Calculated properties

Crystal & Space group & Method & Result \\
\hline
cubic Li-In compound LiIn & Fd$\bar{3}$m, No. 227 & r²SCAN & P-wave velocity 3.56 km s⁻¹; speed of sound (shear) 1.99 km s⁻¹; Debye temp. 231 K \\
Ag3PO4 & P-43n & HSE06 & computed direct gap E$_{g}$^dir 1.91 eV \\